intermetallic Ir3AuBi8 (R-3) by r²SCAN+rVV10 -> average volume per atom 25.3 Å³/atom